Calculated properties

1. α-cristobalite SiO2(101) with 4.9 single silanols per nm², band of the O-H stretch of hydrogen-bonded OH bonded to Si (one mode per cell) at the reacting site after the step O-H* + MoOCl4 → O-MoOCl3* + HCl, 1.6 nm² cell: rev-vdW-DF2 (remark: the product may have lower forms) mean length of the stretching bonds 0.979 Å